[rev-vdW-DF2//r2SCAN+rVV10] fluorinated (0001)-oriented alpha-phase Al2O3, fluorine areal density 15.3×10¹⁴ cm⁻², reaction Al* + F* + H2O(g) → Al(OH)* + HF(g) at a top Al atom (originally bonded to 3 O and 3 F), 1.37 nm² surface cell (remark: not checked against measurements): energy of reaction for ligand uptake = 0.27 eV
[HSE06-D3(BJ)//r2SCAN+rVV10] (11-20) face of alpha-AlF3, reaction Al(acac)2* + F* + Sn(acac)2(g) → Al(acac)3* + SnF(acac)(g) at a top Al atom (originally bonded to 5 F), 1.39 nm² surface cell (remark: not checked against measurements; a state may be metastable): energy of reaction for ligand uptake = 0.27 eV